Simulation summary

Cd2MgCl6 (C2/m, No. 12) by TASK → orientationally averaged effective hole mass (harmonic average) 1.880 mₑ
Sr2ScSbO6 (C2/m) by TASK (remark: doubtful) → orientationally averaged effective hole mass (harmonic average) 1.929 mₑ
Sc2Hg2Cu2TeS5 (P1, No. 1) by HISS+SOC (remark: doubtful) → orientationally averaged effective hole mass (harmonic average) 0.866 mₑ
LuInV2O8 (I-4) by BEEF-vdW (remark: doubtful) → orientationally averaged effective hole mass (harmonic average) 2.644 mₑ